Calculated properties

crystal & system & functional & remark & E$_{ea}$ relative to the bulk conduction-band edge (mean of both sides) [eV] \\
\hline
slab model of the monoclinic HfO$_{2}$ (100) surface (P21/c, free-standing, 6 cation layers) & bare 2×1 slab & HSE06 on r2SCAN+rVV10 geometries & not checked against measurements; the k-mesh can miss a band edge & 3.02 \\